Relaxed structures from a DFT study of these cases:
- an O vacancy with added F near the interface of Al2O3 on In-terminated InAs(001)
- an O vacancy near the interface of Al2O3 on In-terminated InAs(001)

They can include metastable forms and reference structures, such as a clean host or a free molecule. Learned potentials proposed many of the starting structures, and made any amorphous part.

A periodic cell (Al62As40H2In48O103, charge +1, net moment 1 μB), relaxed in r2SCAN:
255
Lattice="12.2171 0 0 0 12.2171 0 -0.1269 -0.2775 28.9809" pbc="T T T"
In 3.242 5.421 0.021
In 2.654 0.16 0.333
In 8.967 6.11 0.514
In 6.297 8.704 0.479
In 11.928 9.044 0.513
In 6.134 2.935 0.587
In 9.186 11.836 0.618
As 1.4 4.112 1.454
As 4.471 7.248 1.635
As 1.495 10.52 1.781
As 10.75 1.257 1.916
As 4.43 1.4 1.861
As 10.677 7.337 2.041
As 7.432 10.517 1.996
As 7.604 4.493 2.052
In 0.11 5.723 3.231
In 3.049 8.888 3.192
In 2.901 2.924 3.331
In 9.188 2.86 3.358
In 5.969 5.941 3.444
In 9.094 8.943 3.383
In 0.062 11.977 3.45
In 5.934 12.066 3.437
As 1.578 7.329 4.774
As 1.561 1.303 4.94
As 7.631 1.298 4.855
As 4.509 4.32 4.909
As 10.774 4.309 4.873
As 7.602 7.402 4.921
As 4.512 10.373 4.861
As 10.701 10.416 4.889
In 0.03 8.825 6.338
In -0.008 2.769 6.444
In 6.101 2.789 6.401
In 9.183 5.824 6.359
In 3.051 5.874 6.424
In 6.104 8.921 6.419
In 3.06 11.924 6.417
In 9.151 11.946 6.372
As 4.644 1.186 7.941
As 10.683 1.217 7.924
As 1.568 4.277 7.925
As 7.679 4.277 7.918
As 4.656 7.324 7.939
As 10.757 7.288 7.909
As 1.54 10.366 7.907
As 7.667 10.408 7.934
In 3.093 2.727 9.417
In 9.213 8.826 9.387
In 3.157 8.893 9.396
In 0.011 11.906 9.416
In 9.172 2.722 9.465
In 0.037 5.736 9.47
In 6.156 5.762 9.478
In 6.189 11.913 9.511
As 1.694 7.269 10.856
As 10.715 10.368 10.925
As 1.531 1.23 10.958
As 10.796 4.126 11.007
As 4.651 4.156 10.985
As 7.765 7.257 10.952
As 4.661 10.355 11.014
As 7.722 1.194 11.071
In 0.151 8.824 12.243
In 3.107 5.704 12.446
In 3.11 11.975 12.428
In 9.275 5.671 12.463
In 6.235 8.756 12.47
In 6.09 2.609 12.606
In 9.281 11.862 12.575
In 0.036 2.611 12.672
As 11.029 7.2 13.736
As 4.877 6.983 13.946
As 1.572 10.356 13.865
As 7.754 4.125 14.006
As 7.665 10.354 14.035
As 1.607 4.259 14.11
As 4.528 1.115 14.175
As 10.943 0.888 14.283
In 3.423 8.898 14.824
H 8.338 7.124 14.957
In 9.465 8.77 15.035
In 9.02 2.272 15.345
In 3.527 3.163 15.584
In 0.121 5.851 15.568
In 6.981 6.059 15.632
In 6.021 11.724 15.678
In 0.204 11.294 15.89
O 7.343 1.155 16.002
O 4.72 9.96 16.086
O 11.037 9.751 16.219
O 6.665 7.835 16.752
O 10.942 5.294 16.877
O 1.299 6.969 17.003
Al 5.179 8.652 17.175
O 1.276 0.297 17.293
O 4.053 7.353 17.266
O 8.929 2.707 17.369
O 2.406 2.853 17.398
O 9.464 7.835 17.371
O 8.059 5.346 17.5
O 1.321 9.952 17.526
O 8.555 10.027 17.461
Al 9.674 6.1 17.644
Al 7.224 1.383 17.753
Al 10.416 9.405 17.813
O 6.019 0.053 17.916
Al 0.925 1.898 17.926
O 11.459 2.011 17.863
Al 7.821 8.469 17.869
Al 2.744 6.52 17.96
Al 0.97 8.367 18.067
Al 8.152 3.848 18.436
O 5.864 9.588 18.531
Al 1.816 11.328 18.488
O 8.583 0.666 18.654
Al 9.974 1.917 18.746
O 6.669 2.855 18.656
Al 8.698 11.192 18.738
O 10.468 10.914 18.83
O 11.636 8.515 18.888
Al 5.125 11.186 18.941
O 3.446 11.327 18.923
Al 2.892 3.332 19.035
O 2.514 5.1 19.071
O 2.233 7.747 19.222
O 5.522 5.172 19.398
O 9.748 6.003 19.405
O 7.501 7.719 19.454
O 1.552 2.312 19.628
O 9.151 3.244 19.819
Al 5.796 3.589 20.035
Al 6.207 6.582 20.014
O 8.013 10.249 20.011
O 0.78 11.71 19.979
O 4.195 2.765 20.109
Al 11.193 11.678 20.231
O 0.05 6.263 20.295
O 5.116 7.938 20.345
Al 6.495 9.234 20.318
O 10.582 1.099 20.365
Al 10.902 5.126 20.412
O 11.466 3.527 20.506
Al 3.392 8.085 20.522
Al 1.711 5.732 20.598
Al 11.499 7.932 20.58
O 5.495 10.805 20.739
Al 8.879 6.735 20.837
O 9.781 8.239 21.042
Al 0.727 2.882 21.068
O 7.3 6.189 21.35
O 2.876 9.569 21.258
Al 10.01 2.539 21.389
Al 1.496 0.057 21.534
O 2.934 6.661 21.461
Al 8.884 9.815 21.514
O 3.254 0.188 21.623
O 6.647 3.66 21.581
O 1.636 4.285 21.648
O 10.563 10.643 21.557
O 5.871 1.165 21.66
Al 4.177 1.748 21.651
O 9.963 5.594 21.815
O 0.257 8.382 21.916
Al 4.03 10.754 21.928
O 7.275 8.895 22.006
O 0.761 1.516 22.166
Al 6.557 11.845 22.288
O 8.703 1.775 22.352
O 8.228 11.271 22.361
Al 1.582 9.445 22.531
O 0.779 11.049 22.549
Al 7.011 2.268 22.626
Al 6.98 5.209 22.784
Al 3.909 6.503 22.939
O 3.736 2.769 22.955
O 10.905 3.094 22.951
O 5.15 5.24 22.96
O 4.741 7.994 23.129
Al 11.351 10.863 23.155
O 5.314 11.013 23.165
O 0.063 5.722 23.337
Al 1.4 4.653 23.423
Al 6.443 8.204 23.434
Al 8.922 0.301 23.48
O 10.781 0.323 23.549
O 8.393 4.414 23.549
Al 10.349 5.035 23.546
O 2.974 10.485 23.614
Al 11.988 1.809 23.703
O 7.102 0.673 23.8
Al -0.046 7.511 23.785
O 1.75 8.299 23.819
Al 4.696 3.813 23.924
O 2.761 5.644 24.047
O 7.1 6.659 24.037
O 6.256 2.94 24.179
O 11.45 9.414 24.16
O 0.957 3.239 24.346
O 10.401 6.787 24.27
Al 4.234 11.373 24.472
O 8.879 11.381 24.949
O 6.504 9.133 25
O 4.449 0.76 25.057
Al 2.643 9.233 25.059
Al 8.306 3.702 25.164
O 0.585 0.969 25.256
Al 6.427 1.353 25.347
O 10.025 4.209 25.364
O 4.461 4.602 25.557
Al 7.444 10.51 25.565
Al 3.35 6.01 25.732
O 0.341 7.556 25.654
Al 7.253 6.455 25.826
O 3.539 7.803 25.762
O 4.176 10.21 25.801
O 8.127 2.063 25.898
Al 1.246 2.524 25.931
Al 11.962 9.306 25.894
Al 10.4 6.931 26.005
O 1.406 10.19 25.996
O 7.2 4.676 26.192
Al 5.153 8.497 26.228
O 6.403 11.789 26.22
O 11.36 10.962 26.371
Al 0.655 11.822 26.409
O 8.706 7.155 26.484
Al 9.681 11.203 26.541
Al 4.043 1.452 26.636
O 5.803 6.939 26.644
O 5.596 2.296 26.722
O 2.729 2.476 26.739
Al 5.611 4.09 26.791
Al 10.832 4.088 26.916
O 10.695 8.478 26.894
O 8.397 10.005 26.948
O 0.114 3.172 27.078
O 2.246 5.681 27.06
O 11.369 5.769 27.057
Al 0.722 6.647 27.149
Al 5.077 11.04 27.141
Al 8.691 1.794 27.605
O 3.992 0.032 27.736
O 9.524 0.246 27.695
Al 9.091 8.6 27.764
O 5.47 9.464 27.761
O 0.942 0.378 27.993
O 9.994 2.925 27.971
H 9.11 5.09 27.982
O 4.984 4.259 28.426
O 0.95 7.669 28.488
O 7.501 1.499 28.819
In 11.887 2.036 28.833
O 8.037 7.731 28.939
O 10.011 9.754 28.965

A periodic cell (Al62As40H2In48O103, charge +2), relaxed in r2SCAN:
255
Lattice="12.2171 0 0 0 12.2171 0 -0.1269 -0.2775 28.9809" pbc="T T T"
In 3.242 5.417 0.016
In 2.655 0.163 0.329
In 8.97 6.114 0.508
In 6.297 8.702 0.474
In 11.927 9.052 0.506
In 6.137 2.93 0.577
In 9.177 11.846 0.609
As 1.397 4.111 1.451
As 4.468 7.247 1.63
As 1.494 10.523 1.778
As 10.747 1.258 1.913
As 4.43 1.402 1.858
As 7.605 4.493 2.042
As 10.678 7.341 2.037
As 7.431 10.517 1.991
In 0.109 5.725 3.22
In 3.046 8.887 3.18
In 2.897 2.922 3.324
In 9.186 2.862 3.346
In 5.968 5.939 3.432
In 9.092 8.945 3.374
In 0.059 11.978 3.441
In 5.931 12.066 3.429
As 7.629 1.299 4.848
As 1.575 7.33 4.769
As 1.556 1.302 4.939
As 4.507 4.32 4.902
As 10.771 4.312 4.866
As 7.599 7.401 4.915
As 4.508 10.372 4.854
As 10.697 10.416 4.885
In 9.182 5.825 6.345
In 0.024 8.823 6.326
In -0.019 2.768 6.432
In 6.095 2.787 6.384
In 3.049 5.875 6.409
In 6.1 8.924 6.406
In 3.053 11.917 6.406
In 9.146 11.946 6.36
As 4.64 1.181 7.931
As 10.674 1.215 7.923
As 1.561 4.279 7.914
As 7.674 4.274 7.906
As 4.65 7.328 7.932
As 10.752 7.288 7.906
As 1.534 10.358 7.907
As 7.663 10.407 7.93
In 3.077 2.716 9.385
In 9.208 8.827 9.377
In 3.145 8.881 9.391
In 0.001 11.897 9.402
In 9.149 2.712 9.45
In 0.034 5.736 9.455
In 6.164 5.773 9.453
In 6.183 11.911 9.498
As 1.526 1.229 10.95
As 4.642 4.155 10.948
As 1.688 7.255 10.869
As 10.707 10.365 10.924
As 10.768 4.134 10.987
As 7.763 7.256 10.952
As 4.664 10.342 11.008
As 7.705 1.187 11.082
In 0.149 8.829 12.237
In 3.153 5.71 12.428
In 3.096 11.945 12.39
In 9.266 5.674 12.467
In 6.228 8.741 12.469
In -0.025 2.593 12.615
In 6.103 2.676 12.572
In 9.277 11.857 12.573
As 11.03 7.203 13.735
As 1.57 10.358 13.866
As 7.75 4.131 14.028
As 4.88 6.972 13.969
As 7.666 10.339 14.03
As 4.604 1.04 14.148
As 1.532 4.285 14.075
As 10.938 0.889 14.283
In 3.422 8.897 14.816
H 8.355 7.121 14.95
In 9.466 8.769 15.052
In 9.015 2.264 15.349
In 2.971 2.593 15.37
In 0.092 5.891 15.601
In 7.008 6.079 15.648
In 6.081 11.658 15.745
In 0.198 11.292 15.893
O 7.336 1.149 16.005
O 4.71 9.949 16.096
O 11.034 9.753 16.221
O 6.675 7.856 16.742
O 10.936 5.308 16.914
O 1.298 7.002 17.002
Al 5.175 8.637 17.18
O 1.324 0.342 17.256
O 4.07 7.319 17.261
O 8.92 2.707 17.369
O 2.416 2.863 17.372
O 9.448 7.86 17.38
O 8.058 5.354 17.502
O 1.3 9.988 17.517
O 8.548 10.06 17.453
Al 9.663 6.127 17.666
Al 7.23 1.392 17.758
Al 10.409 9.421 17.82
O 6.036 0.045 17.925
O 11.445 1.989 17.853
Al 7.799 8.512 17.888
Al 0.905 1.902 17.962
Al 2.734 6.547 17.971
Al 0.966 8.4 18.07
Al 8.151 3.855 18.437
O 5.884 9.583 18.521
Al 1.83 11.356 18.472
O 6.661 2.866 18.645
O 8.578 0.678 18.671
Al 8.7 11.206 18.748
Al 9.967 1.922 18.756
O 10.47 10.932 18.828
O 11.633 8.533 18.89
O 3.46 11.332 18.894
Al 2.902 3.354 19.029
Al 5.136 11.178 18.951
O 2.506 5.114 19.059
O 2.243 7.788 19.211
O 5.52 5.175 19.392
O 9.74 6.016 19.417
O 7.497 7.721 19.457
O 1.551 2.35 19.614
O 9.144 3.249 19.818
Al 5.798 3.594 20.036
Al 6.205 6.583 20.017
O 8.019 10.241 20.007
O 0.789 11.747 19.955
O 4.195 2.769 20.096
Al 11.2 11.691 20.233
O 0.052 6.276 20.288
O 5.114 7.943 20.335
Al 6.498 9.23 20.333
O 10.588 1.111 20.366
Al 10.904 5.14 20.414
O 11.467 3.539 20.48
Al 3.393 8.097 20.529
Al 1.704 5.734 20.606
Al 11.499 7.945 20.584
O 5.494 10.796 20.737
Al 8.878 6.743 20.853
O 9.783 8.246 21.048
Al 0.717 2.895 21.074
O 2.876 9.584 21.254
Al 10.011 2.55 21.392
O 7.296 6.194 21.354
Al 1.508 0.063 21.527
O 2.933 6.667 21.452
Al 8.889 9.822 21.518
O 3.263 0.192 21.608
Al 4.183 1.752 21.648
O 6.649 3.665 21.577
O 1.635 4.29 21.649
O 10.569 10.65 21.551
O 5.877 1.171 21.654
O 9.967 5.601 21.819
O 0.266 8.39 21.912
Al 4.034 10.756 21.937
O 7.282 8.899 22.012
O 0.772 1.521 22.156
Al 6.564 11.859 22.299
O 8.708 1.785 22.355
O 8.234 11.283 22.352
Al 1.585 9.454 22.531
O 0.78 11.056 22.531
Al 7.015 2.278 22.627
Al 6.978 5.216 22.791
O 3.737 2.777 22.945
O 10.927 3.099 22.932
Al 3.907 6.511 22.938
O 5.147 5.246 22.955
O 4.743 8.004 23.109
Al 11.357 10.87 23.153
O 5.319 11.022 23.167
O 0.067 5.73 23.332
Al 1.401 4.659 23.428
Al 6.442 8.208 23.438
Al 8.929 0.309 23.481
O 10.787 0.33 23.544
O 8.395 4.419 23.547
Al 10.353 5.048 23.551
O 2.978 10.498 23.61
Al 12 1.811 23.7
O 7.107 0.681 23.798
Al -0.039 7.519 23.788
O 1.76 8.304 23.815
Al 4.694 3.819 23.922
O 2.763 5.65 24.045
O 7.095 6.662 24.041
O 6.254 2.947 24.175
O 11.462 9.42 24.154
O 0.961 3.242 24.345
O 10.406 6.796 24.27
Al 4.238 11.382 24.476
O 8.881 11.383 24.943
O 6.503 9.137 25.001
O 4.452 0.771 25.054
Al 2.648 9.238 25.06
O 0.595 0.972 25.249
Al 8.311 3.708 25.163
Al 6.428 1.36 25.347
O 10.034 4.211 25.355
O 4.465 4.608 25.555
Al 7.445 10.514 25.565
Al 3.353 6.014 25.731
O 0.349 7.564 25.652
Al 7.254 6.46 25.831
O 3.548 7.806 25.755
O 4.177 10.216 25.801
O 8.129 2.068 25.894
Al 1.25 2.528 25.932
Al 11.967 9.313 25.893
Al 10.402 6.94 26.006
O 1.411 10.195 25.993
O 7.205 4.681 26.192
Al 5.157 8.501 26.233
O 6.403 11.794 26.215
O 11.364 10.969 26.362
Al 0.66 11.827 26.406
O 8.708 7.163 26.483
Al 9.686 11.207 26.537
Al 4.046 1.461 26.637
O 5.601 2.302 26.724
O 2.734 2.487 26.739
O 5.807 6.944 26.654
Al 5.614 4.097 26.79
Al 10.835 4.093 26.912
O 10.698 8.487 26.892
O 8.399 10.012 26.946
O 0.114 3.173 27.076
O 2.248 5.686 27.058
O 11.372 5.774 27.052
Al 0.724 6.653 27.148
Al 5.079 11.046 27.142
Al 8.694 1.796 27.6
O 3.994 0.039 27.734
O 9.532 0.252 27.689
Al 9.092 8.607 27.764
O 5.471 9.47 27.762
O 0.945 0.383 27.989
O 9.993 2.932 27.966
H 9.115 5.096 27.975
O 4.986 4.26 28.426
O 0.95 7.674 28.488
O 7.508 1.489 28.818
In 11.881 2.034 28.826
O 8.039 7.736 28.939
O 10.01 9.762 28.964

A periodic cell (Al62As40H2In48O103, charge +2), relaxed in r2SCAN:
255
Lattice="12.2171 0 0 0 12.2171 0 -0.1269 -0.2775 28.9809" pbc="T T T"
In 3.254 5.435 0.02
O 8.169 8.042 -0.003
O 10.135 10.064 0.045
In 2.682 0.197 0.343
In 8.966 6.128 0.521
In 6.294 8.719 0.499
In 11.935 9.056 0.522
In 6.151 2.976 0.6
In 9.183 11.879 0.627
As 1.401 4.13 1.451
As 4.465 7.261 1.645
As 1.502 10.545 1.771
As 10.75 1.3 1.913
As 4.446 1.433 1.871
As 10.674 7.353 2.049
As 7.425 10.549 2
As 7.605 4.524 2.081
In 0.103 5.734 3.229
In 3.034 8.902 3.188
In 2.889 2.933 3.333
In 9.179 2.877 3.37
In 9.084 8.964 3.374
In 0.053 11.993 3.434
In 5.924 12.081 3.448
In 5.954 5.957 3.46
As 1.567 7.341 4.776
As 1.546 1.309 4.944
As 7.623 1.309 4.865
As 4.492 4.33 4.917
As 10.768 4.324 4.88
As 7.594 7.422 4.926
As 4.498 10.382 4.863
As 10.692 10.432 4.884
In 0.01 8.832 6.331
In -0.029 2.772 6.443
In 6.082 2.795 6.399
In 9.17 5.835 6.356
In 3.033 5.884 6.424
In 6.086 8.933 6.419
In 3.039 11.922 6.415
In 9.138 11.95 6.371
As 4.624 1.186 7.939
As 10.661 1.22 7.934
As 1.546 4.284 7.923
As 7.663 4.28 7.917
As 4.639 7.332 7.943
As 10.74 7.295 7.914
As 1.521 10.359 7.916
As 7.65 10.414 7.939
In 3.059 2.718 9.394
In 9.188 8.825 9.384
In 3.125 8.877 9.404
In -0.015 11.896 9.411
In 9.13 2.711 9.464
In 0.015 5.736 9.467
In 6.146 5.771 9.467
In 6.163 11.912 9.506
As 1.674 7.245 10.885
As 10.689 10.36 10.928
As 1.507 1.23 10.954
As 10.752 4.131 10.998
As 4.62 4.152 10.961
As 7.745 7.254 10.961
As 4.643 10.343 11.015
As 7.678 1.187 11.094
In 0.13 8.823 12.242
In 3.071 11.945 12.398
In 3.129 5.692 12.454
In 9.252 5.674 12.476
In 6.198 8.732 12.473
In -0.04 2.59 12.628
In 6.064 2.663 12.591
In 9.251 11.847 12.573
As 11.021 7.195 13.743
As 1.534 10.369 13.865
As 7.724 4.124 14.021
As 4.848 6.974 13.985
As 7.645 10.322 14.03
As 1.529 4.245 14.108
As 4.563 1.03 14.176
As 10.905 0.882 14.278
In 3.389 8.913 14.806
H 8.351 7.093 14.971
In 9.442 8.75 15.058
In 8.98 2.253 15.343
In 2.915 2.534 15.461
In 0.079 5.862 15.602
In 6.985 6.055 15.653
In 6.055 11.632 15.74
In 0.154 11.304 15.898
O 7.301 1.138 16.004
O 4.685 9.914 16.115
O 11.015 9.736 16.217
O 6.665 7.83 16.74
O 10.887 5.292 16.88
O 1.29 6.953 17.017
Al 5.154 8.587 17.182
O 1.339 0.322 17.253
O 4.083 7.244 17.304
O 8.905 2.712 17.356
O 9.428 7.845 17.396
O 8.53 10.047 17.438
O 2.358 2.826 17.45
O 8.017 5.334 17.515
O 1.297 9.948 17.466
Al 9.626 6.103 17.657
Al 7.185 1.362 17.757
O 11.407 1.863 17.78
Al 10.402 9.392 17.818
O 6.008 0.007 17.922
Al 7.77 8.512 17.89
Al 0.858 1.849 18.035
Al 2.723 6.499 17.997
Al 0.966 8.372 18.06
Al 8.108 3.826 18.439
Al 1.842 11.302 18.427
O 5.904 9.536 18.515
O 8.555 0.656 18.641
O 6.616 2.835 18.635
Al 9.946 1.899 18.705
Al 8.694 11.188 18.732
O 10.46 10.906 18.815
O 11.641 8.532 18.899
Al 5.136 11.124 18.95
O 3.458 11.232 18.886
Al 2.801 3.305 19.125
O 2.475 5.083 19.106
O 2.247 7.784 19.201
O 5.512 5.153 19.404
O 9.714 5.993 19.408
O 7.505 7.704 19.468
O 1.445 2.316 19.701
O 9.064 3.162 19.816
O 0.805 11.687 19.913
Al 5.766 3.568 20.039
Al 6.199 6.561 20.017
O 8.021 10.231 20.004
O 4.16 2.745 20.129
O 11.438 3.581 20.243
Al 11.22 11.661 20.201
O 10.601 1.08 20.315
O 0.055 6.315 20.311
O 5.118 7.921 20.347
Al 6.51 9.205 20.343
Al 10.915 5.176 20.401
Al 3.392 8.064 20.518
Al 1.674 5.69 20.638
Al 11.509 7.969 20.606
O 5.508 10.756 20.736
Al 8.86 6.77 20.81
O 9.783 8.26 21.031
Al 0.487 2.863 21.215
Al 9.997 2.503 21.298
O 2.895 9.542 21.274
O 7.297 6.199 21.357
Al 1.579 -0.001 21.459
O 2.912 6.647 21.459
Al 8.901 9.831 21.512
O 10.595 10.638 21.539
O 3.333 0.124 21.581
O 5.907 1.154 21.639
O 6.65 3.661 21.573
Al 4.189 1.712 21.661
O 1.515 4.281 21.7
O 9.992 5.667 21.817
Al 4.073 10.701 21.947
O 0.252 8.38 21.971
O 7.293 8.907 22.028
O 0.964 1.432 22.178
O 8.27 11.309 22.34
Al 6.586 11.849 22.303
O 8.764 1.84 22.42
O 0.817 11.019 22.492
Al 7.03 2.268 22.607
O 11.244 2.874 22.576
Al 1.617 9.43 22.552
Al 6.967 5.229 22.785
O 5.137 5.249 22.948
Al 3.888 6.505 22.944
O 3.807 2.732 22.978
O 4.738 7.997 23.119
Al 11.401 10.854 23.131
O 5.353 10.999 23.177
Al 8.966 0.316 23.493
O 8.442 4.522 23.525
Al 1.32 4.668 23.461
O -0.028 5.747 23.451
Al 6.439 8.216 23.451
O 10.835 0.295 23.559
Al 10.256 5.31 23.596
O 3.004 10.478 23.626
Al -0.074 1.683 23.654
O 7.123 0.687 23.789
Al -0.044 7.584 23.819
Al 4.733 3.816 23.924
O 1.766 8.301 23.858
O 2.722 5.648 24.047
O 7.084 6.672 24.06
O 6.345 3 24.165
O 11.499 9.455 24.195
O 0.946 3.212 24.346
O 10.345 6.973 24.304
Al 4.264 11.378 24.477
O 6.519 9.141 25.02
O 8.897 11.397 24.954
O 4.493 0.768 25.052
Al 8.307 3.719 25.108
Al 2.674 9.241 25.087
O 0.691 0.923 25.242
Al 6.466 1.36 25.348
O 10.068 4.223 25.26
O 4.491 4.634 25.543
Al 7.468 10.516 25.582
Al 3.339 6.008 25.723
O 0.316 7.578 25.688
O 3.573 7.799 25.772
O 4.196 10.223 25.815
O 8.165 2.08 25.867
Al 1.282 2.507 25.922
Al 7.281 6.484 25.853
Al 11.984 9.342 25.939
O 1.437 10.185 26.041
Al 10.426 7.012 26.054
O 7.239 4.697 26.179
O 6.431 11.804 26.226
Al 5.179 8.5 26.262
O 11.389 10.996 26.407
Al 0.703 11.824 26.44
O 8.728 7.196 26.521
Al 9.706 11.24 26.549
Al 4.079 1.477 26.626
O 5.628 2.329 26.69
O 2.77 2.508 26.721
O 5.845 6.957 26.699
Al 5.641 4.124 26.785
Al 10.866 4.087 26.83
O 0.133 3.163 27.044
O 11.361 5.772 27.038
O 10.723 8.528 26.97
O 8.429 10.036 26.965
O 2.244 5.681 27.055
Al 0.722 6.641 27.167
Al 5.099 11.062 27.15
Al 8.706 1.833 27.587
O 4.019 0.063 27.735
O 9.534 0.283 27.7
Al 9.099 8.644 27.82
O 5.486 9.488 27.779
O 10.008 2.973 27.913
O 0.973 0.417 28.004
H 9.053 5.099 27.993
O 4.999 4.276 28.416
O 0.948 7.634 28.525
O 7.512 1.555 28.799
In 11.889 2.075 28.823
